Relaxed structures from a DFT study of CF2 adsorbed on hydroxylated MgO(111), with 13.1 bridging OH per nm²

They can include metastable forms and reference structures, such as a clean host or a free molecule. Learned potentials proposed many of the starting structures, and made any amorphous part.

A slab (CF2H24Mg36O48), relaxed in r2SCAN+rVV10 with the first 36 atoms held:
111
Lattice="10.2758 0 0 -5.1379 8.8991 0 0 0 26" pbc="T T F"
H 0.854 1.482 5
H 5.992 1.482 5
H 3.423 2.966 5
H 8.561 2.966 5
H 0.854 4.449 5
H 5.992 4.449 5
H -1.714 5.932 5
H 3.423 5.932 5
H 0.854 7.415 5
H 5.992 7.415 5
H -1.714 8.898 5
H 3.424 8.898 5
O 0.855 1.48 5.954
O 5.993 1.48 5.954
O 3.424 2.963 5.954
O 8.562 2.963 5.954
O 0.855 4.446 5.954
O 5.993 4.446 5.954
O -1.714 5.929 5.954
O 3.424 5.929 5.954
O 0.855 7.412 5.954
O 5.993 7.412 5.954
O -1.714 8.896 5.954
O 3.424 8.896 5.954
Mg 2.567 1.48 7.016
Mg 7.705 1.48 7.016
Mg -0.002 2.963 7.016
Mg 5.136 2.963 7.016
Mg 2.567 4.446 7.016
Mg 7.705 4.446 7.016
Mg -0.002 5.93 7.016
Mg 5.136 5.93 7.016
Mg -2.57 7.413 7.016
Mg 2.567 7.413 7.016
Mg -0.002 8.896 7.016
Mg 5.136 8.896 7.016
O 4.28 1.482 8.235
O 9.419 1.476 8.233
O 1.713 2.962 8.232
O 6.85 2.965 8.235
O -0.858 4.447 8.232
O 4.278 4.446 8.232
O 1.708 5.93 8.236
O 6.849 5.932 8.237
O -0.861 7.415 8.237
O 4.279 7.414 8.234
O -3.424 8.892 8.242
O 1.713 8.898 8.233
Mg 3.425 0.008 9.45
Mg 8.563 2.952 9.439
Mg 0.865 4.442 9.442
Mg 5.98 4.434 9.433
Mg -1.712 5.933 9.432
Mg 0.865 7.419 9.443
Mg 5.985 7.421 9.443
Mg 0.858 1.48 9.458
Mg 5.995 1.481 9.455
Mg 3.42 2.963 9.461
Mg 3.417 5.928 9.454
Mg 3.425 8.898 9.457
O 5.145 0.005 10.645
O 0.002 2.956 10.633
O 5.124 5.927 10.641
O 2.57 1.475 10.666
O 7.712 1.487 10.663
O 5.14 2.969 10.66
O 2.56 4.447 10.663
O -2.558 4.464 10.655
O -0.028 5.938 10.659
O -2.565 7.389 10.701
O 2.567 7.414 10.66
O -5.131 8.89 10.67
Mg -0.829 4.412 11.794
Mg 6.783 5.883 11.781
Mg -0.804 7.454 11.827
Mg 1.713 0.016 11.909
Mg -0.859 1.493 11.906
Mg 4.281 1.486 11.898
Mg 1.698 2.983 11.921
Mg 6.851 2.955 11.899
Mg 4.276 4.436 11.909
Mg 1.718 5.925 11.906
Mg 4.289 7.416 11.885
Mg 1.726 8.893 11.906
O 0.851 1.481 12.946
O 5.996 1.472 12.94
O -1.707 3.014 12.919
O 3.42 2.958 12.947
O 0.82 4.472 12.927
O 6.012 4.454 12.92
O 3.45 5.94 12.94
O 0.852 7.408 12.931
O -1.701 8.867 12.937
O 3.451 8.892 12.946
O -4.198 7.366 12.962
O -1.777 6.084 13.256
H -2.435 6.792 13.48
H -1.594 3.226 13.847
H 0.388 4.627 13.79
H 8.523 0.022 13.897
H 6.018 1.519 13.893
H 0.842 1.552 13.899
H 3.394 3.004 13.9
H 6.193 4.535 13.856
H 3.335 5.893 13.887
H 0.692 7.342 13.872
H 5.811 7.316 13.88
H -1.578 8.871 13.885
C -1.285 5.553 14.56
F -2.513 5.254 15.201
F -0.947 6.764 15.217

A slab (CF2H24Mg36O48), relaxed in r2SCAN+rVV10 with the first 36 atoms held:
111
Lattice="10.2758 0 0 -5.1379 8.8991 0 0 0 26" pbc="T T F"
H 0.854 1.482 5
H 5.992 1.482 5
H 3.423 2.966 5
H 8.561 2.966 5
H 0.854 4.449 5
H 5.992 4.449 5
H -1.714 5.932 5
H 3.423 5.932 5
H 0.854 7.415 5
H 5.992 7.415 5
H -1.714 8.898 5
H 3.424 8.898 5
O 0.855 1.48 5.954
O 5.993 1.48 5.954
O 3.424 2.963 5.954
O 8.562 2.963 5.954
O 0.855 4.446 5.954
O 5.993 4.446 5.954
O -1.714 5.929 5.954
O 3.424 5.929 5.954
O 0.855 7.412 5.954
O 5.993 7.412 5.954
O -1.714 8.896 5.954
O 3.424 8.896 5.954
Mg 2.567 1.48 7.016
Mg 7.705 1.48 7.016
Mg -0.002 2.963 7.016
Mg 5.136 2.963 7.016
Mg 2.567 4.446 7.016
Mg 7.705 4.446 7.016
Mg -0.002 5.93 7.016
Mg 5.136 5.93 7.016
Mg -2.57 7.413 7.016
Mg 2.567 7.413 7.016
Mg -0.002 8.896 7.016
Mg 5.136 8.896 7.016
O 4.282 1.483 8.236
O 9.418 1.478 8.233
O 1.709 2.962 8.232
O 6.848 2.964 8.233
O -0.861 4.447 8.236
O 4.279 4.448 8.237
O 1.71 5.93 8.233
O 6.848 5.931 8.237
O -0.856 7.414 8.232
O 4.283 7.408 8.241
O -3.427 8.897 8.233
O 1.712 8.894 8.233
Mg 5.995 1.473 9.445
Mg -1.709 2.958 9.445
Mg 3.412 2.954 9.436
Mg 5.993 4.448 9.436
Mg -1.701 5.935 9.438
Mg 3.416 5.934 9.444
Mg -4.283 7.421 9.445
Mg 0.852 1.479 9.457
Mg 0.852 4.445 9.453
Mg 0.857 7.415 9.457
Mg -1.712 8.897 9.453
Mg 3.423 8.897 9.456
O 7.705 1.48 10.647
O 2.556 4.442 10.643
O -2.562 7.42 10.644
O 5.141 0.001 10.66
O 2.568 1.482 10.658
O -0.007 2.962 10.66
O 5.145 2.983 10.661
O 7.684 4.45 10.662
O -0.002 5.931 10.658
O 5.15 5.905 10.695
O 2.573 7.408 10.664
O 5.138 8.889 10.663
Mg 6.858 2.948 11.833
Mg 4.21 4.4 11.803
Mg -3.355 5.968 11.812
Mg 6.845 0.013 11.91
Mg 4.276 1.469 11.89
Mg 9.407 1.492 11.91
Mg 1.704 2.949 11.907
Mg -0.846 4.445 11.89
Mg 1.717 5.933 11.894
Mg -0.842 7.412 11.907
Mg 4.273 7.429 11.891
Mg -3.431 8.894 11.896
O 0.845 1.466 12.945
O 5.993 1.526 12.919
O 3.43 2.961 12.924
O 8.523 2.987 12.919
O 0.868 4.449 12.937
O -1.713 5.924 12.925
O 3.481 5.899 12.938
O 0.875 7.413 12.945
O 5.993 7.359 12.936
O -1.719 8.887 12.938
O 3.423 8.897 12.942
O 5.904 4.606 13.271
H 5.387 5.442 13.286
H 3.442 0.013 13.892
H 8.546 0.025 13.897
H 0.856 1.501 13.899
H 5.963 1.704 13.859
H 3.623 3.022 13.859
H 8.387 3.1 13.86
H 0.83 4.438 13.891
H -1.861 5.788 13.86
H 3.405 5.851 13.891
H -4.211 7.378 13.891
H 0.832 7.424 13.899
C 5.941 4.552 14.851
F 5.447 3.255 15.083
F 7.313 4.341 15.076

A slab (CF2H24Mg36O48), relaxed in r2SCAN+rVV10 with the first 36 atoms held:
111
Lattice="10.2758 0 0 -5.1379 8.8991 0 0 0 26" pbc="T T F"
H 0.854 1.482 5
H 5.992 1.482 5
H 3.423 2.966 5
H 8.561 2.966 5
H 0.854 4.449 5
H 5.992 4.449 5
H -1.714 5.932 5
H 3.423 5.932 5
H 0.854 7.415 5
H 5.992 7.415 5
H -1.714 8.898 5
H 3.424 8.898 5
O 0.855 1.48 5.954
O 5.993 1.48 5.954
O 3.424 2.963 5.954
O 8.562 2.963 5.954
O 0.855 4.446 5.954
O 5.993 4.446 5.954
O -1.714 5.929 5.954
O 3.424 5.929 5.954
O 0.855 7.412 5.954
O 5.993 7.412 5.954
O -1.714 8.896 5.954
O 3.424 8.896 5.954
Mg 2.567 1.48 7.016
Mg 7.705 1.48 7.016
Mg -0.002 2.963 7.016
Mg 5.136 2.963 7.016
Mg 2.567 4.446 7.016
Mg 7.705 4.446 7.016
Mg -0.002 5.93 7.016
Mg 5.136 5.93 7.016
Mg -2.57 7.413 7.016
Mg 2.567 7.413 7.016
Mg -0.002 8.896 7.016
Mg 5.136 8.896 7.016
O 4.279 1.479 8.236
O 9.415 1.479 8.235
O 1.713 2.964 8.233
O 6.847 2.962 8.232
O -0.855 4.448 8.229
O 4.28 4.446 8.237
O 1.713 5.93 8.238
O 6.848 5.932 8.232
O -0.857 7.415 8.237
O 4.279 7.412 8.237
O -3.428 8.895 8.234
O 1.71 8.896 8.236
Mg 0.856 1.478 9.445
Mg 5.994 1.479 9.435
Mg -1.708 2.967 9.432
Mg 3.421 2.971 9.444
Mg 0.86 4.449 9.449
Mg 5.99 4.455 9.443
Mg -1.715 5.932 9.448
Mg -1.722 8.886 9.442
Mg 3.425 5.931 9.463
Mg 0.857 7.408 9.454
Mg 5.99 7.411 9.458
Mg 3.423 8.89 9.45
O 0.003 2.963 10.643
O -2.564 4.448 10.632
O 5.141 0.003 10.666
O 2.563 1.478 10.652
O 7.691 1.482 10.664
O 5.134 2.951 10.663
O 2.572 4.444 10.672
O 0.001 5.932 10.66
O 5.138 5.926 10.666
O -2.569 7.413 10.665
O 2.565 7.418 10.668
O 5.133 8.897 10.66
Mg 4.254 1.449 11.804
Mg 6.872 2.992 11.819
Mg 6.833 0.002 11.88
Mg -0.85 1.487 11.856
Mg 1.727 2.963 11.881
Mg -0.847 4.445 11.854
Mg 4.302 4.456 11.913
Mg 1.711 5.932 11.909
Mg 6.844 5.926 11.896
Mg -0.866 7.393 11.905
Mg 4.268 7.428 11.907
Mg -3.434 8.893 11.903
F -1.706 2.969 12.842
O 3.44 0.007 12.926
O 8.53 0.052 12.937
O 0.846 1.499 12.933
O 0.853 4.425 12.938
O 6.027 4.42 12.941
O -1.711 5.893 12.937
O 0.852 7.435 12.941
O 5.985 7.417 12.947
O 3.493 2.921 12.958
O 3.424 5.931 12.952
O 6.03 1.574 13.1
H 5.352 2.132 13.515
H 3.458 0.027 13.88
H 8.564 0.112 13.891
H 0.749 1.507 13.883
H 3.294 2.984 13.891
H 6.217 4.262 13.877
H 0.742 4.423 13.886
H -1.769 5.784 13.885
H 3.474 5.929 13.906
H 5.997 7.351 13.899
H 0.862 7.469 13.896
H 6.819 1.604 14.215
O 7.343 1.765 15.165
C 7.1 2.955 15.512
F 7.791 3.193 16.656

A slab (CF2H24Mg36O48), relaxed in r2SCAN+rVV10 with the first 36 atoms held:
111
Lattice="10.2758 0 0 -5.1379 8.8991 0 0 0 26" pbc="T T F"
H 0.854 1.482 5
H 5.992 1.482 5
H 3.423 2.966 5
H 8.561 2.966 5
H 0.854 4.449 5
H 5.992 4.449 5
H -1.714 5.932 5
H 3.423 5.932 5
H 0.854 7.415 5
H 5.992 7.415 5
H -1.714 8.898 5
H 3.424 8.898 5
O 0.855 1.48 5.954
O 5.993 1.48 5.954
O 3.424 2.963 5.954
O 8.562 2.963 5.954
O 0.855 4.446 5.954
O 5.993 4.446 5.954
O -1.714 5.929 5.954
O 3.424 5.929 5.954
O 0.855 7.412 5.954
O 5.993 7.412 5.954
O -1.714 8.896 5.954
O 3.424 8.896 5.954
Mg 2.567 1.48 7.016
Mg 7.705 1.48 7.016
Mg -0.002 2.963 7.016
Mg 5.136 2.963 7.016
Mg 2.567 4.446 7.016
Mg 7.705 4.446 7.016
Mg -0.002 5.93 7.016
Mg 5.136 5.93 7.016
Mg -2.57 7.413 7.016
Mg 2.567 7.413 7.016
Mg -0.002 8.896 7.016
Mg 5.136 8.896 7.016
O 4.28 1.481 8.237
O 9.417 1.478 8.233
O 1.713 2.962 8.233
O 6.849 2.964 8.236
O -0.859 4.447 8.233
O 4.279 4.446 8.237
O 1.71 5.93 8.236
O 6.848 5.93 8.235
O -0.858 7.414 8.235
O 4.279 7.413 8.237
O -3.426 8.895 8.237
O 1.711 8.897 8.237
Mg 3.422 0.004 9.447
Mg 8.559 2.955 9.44
Mg 0.863 4.444 9.44
Mg 5.987 4.441 9.447
Mg -1.716 5.931 9.434
Mg 0.861 7.415 9.447
Mg 5.987 7.417 9.447
Mg 0.855 1.479 9.451
Mg 5.993 1.482 9.456
Mg 3.424 2.963 9.457
Mg 3.422 5.93 9.456
Mg 3.423 8.896 9.456
O 0.001 2.958 10.636
O 5.138 -0.001 10.657
O 2.568 1.477 10.666
O 7.707 1.484 10.666
O 5.138 2.965 10.669
O 2.562 4.447 10.666
O -2.568 4.455 10.659
O -0.011 5.932 10.658
O 5.133 5.929 10.657
O -2.567 7.406 10.665
O 2.564 7.412 10.669
O 5.138 8.894 10.666
Mg -0.843 4.421 11.81
Mg 6.825 5.929 11.838
Mg -0.846 7.433 11.838
Mg 1.707 0.004 11.896
Mg 4.277 1.479 11.899
Mg 9.414 1.486 11.891
Mg 1.707 2.97 11.892
Mg 6.856 2.96 11.903
Mg 4.284 4.444 11.896
Mg 1.71 5.921 11.903
Mg 4.282 7.414 11.899
Mg 1.711 8.891 11.896
O 0.851 1.485 12.947
O 5.992 1.476 12.948
O -1.701 3 12.936
O 3.423 2.963 12.949
O 0.816 4.454 12.936
O 6.022 4.467 12.941
F -1.712 5.925 12.91
O 3.428 5.928 12.947
O -4.254 7.393 12.939
O 0.822 7.397 12.94
O -1.712 8.86 12.939
O 3.424 8.897 12.949
H 8.566 0.042 13.902
H 0.825 1.534 13.9
H 6.027 1.5 13.901
H 3.379 2.983 13.902
H -1.517 3.106 13.871
H 0.625 4.357 13.872
H 6.025 4.468 13.895
H 3.386 5.907 13.901
H 0.82 7.393 13.895
H 6.007 7.382 13.894
H -1.696 8.869 13.894
H -1.642 5.783 14.321
O -1.592 5.691 15.344
C -0.935 4.639 15.632
F -0.897 4.566 16.972
